DFT results

DFT-r2SCAN gives the recoil ejection of H from the surface of H-terminated Si₀.₅Ge₀.₅(100)-(2×1) (one H per dimer atom) after addition of 3.3 HCl per nm² (1.22 nm² slab at 0 K, H launched along the outward normal from 2.10 Å below the top atom, 1 bond to substrate Ge) a length of the H-Ge bond anchoring it to the surface prior to recoil of 1.54 Å and a QTAIM charge of the kicked H atom prior to the kick of -0.27 e.

HSE06 ΔSCF on r²SCAN+rVV10 geometries gives a Cl atom (in ClF; bonded to F, and to O of the surface) of reacted ClF3 (split into ClF (on O) and 2 × F (on Hf)) on HfO₂(001) (monoclinic, clean surface) (adsorbate coverage of 0.95 per nm²) (remark: its lab check passed, but had no case like this; the surface is metastable, as it has a lower form; other products may be lower; less sure, as electrons probably drifted into a level that the hole pulls down) a Cl 2p3/2 BE (vs. E_vac of the adsorbate-free surface, one-point calibration to experiment) of 209.80 eV.

r²SCAN on HSE06 geometries predicts that a Be_{B} center in h-BN (No. 194) (at the measured lattice, charge 0, spin 1/2, about C2v symmetry, nucleus: N with 3 B at 1.44 to 1.47 Å, 4.45 Å from the atom with the most spin) has a net unpaired spin inside the atomic Voronoi polyhedron of 0.089 electrons.

DFT-HSE06 predicts that an Ag_{Zn}-V_{O} pair in OZn (charge +2, spin 1/2, about Cs symmetry, nucleus: Zn with 4 O at 1.95 to 2.00 Å, 3.07 Å from the atom with the most spin, mean of 2 alike) has a ⁶⁷Zn quadrupolar coupling constant CQ of -9.91 MHz, a η_EFG of 0.55, a net unpaired spin inside the atomic Voronoi polyhedron of 0.005 electrons, a s-projected spin magnetization within the atom's PAW sphere of -0.001 electrons and a d-projected spin magnetization within the atom's PAW sphere of 0.005 electrons.